Calculated properties

| compound | method | result |
|---|---|---|
| B2 zirconium cobalt | DFT (PBEsol) | Zr spin moment 0.00 Bohr magnetons; Co spin moment 0.00 Bohr magnetons |
| C15 Zn2Zr | BEEF-vdW | Zr spin moment 0.56 Bohr magnetons |